When a defect pair of an interstitial hydrogen atom and a lanthanum-for-hafnium substitution (H$_{\mathrm{i}}$–La$_{\mathrm{Hf}}$) in o-HfO$_{2}$ [Pca2$_{1}$, #29] (C1 geometry, q = -2) is calculated with PBEsol at r2SCAN's lattice, the d$_{min}$(H–Hf) at the defect is 2.029 Å.